Computed values

At the r2SCAN with HSE06's shift level, a-As46Te54 shows a computed optical band gap Eg from the Tauc plot of 0.807 eV and an index of refraction (n) for 1550 nm light of 3.995.